[DFT (r2SCAN)] Ga6Al5InAs3Sb9 [Cm, #8]: formation enthalpy = -0.3 eV atom⁻¹
[DFT-LDA] Mn2AsPO8 [Amm2, #38] (remark: doubtful: it includes the strain energy of another functional's geometry): formation enthalpy = -1.9 eV atom⁻¹